Simulation summary

* amorphous AlF3, reaction Al* + F* + SiI4(g) → AlI* + SiFI3(g) at a top Al atom (originally bonded to 5 F), 1.39 nm² cell: RPBE//r2SCAN+rVV10 (remark: not checked against measurements; one site of one small amorphous model) reaction energy of the ligand's uptake 0.02 eV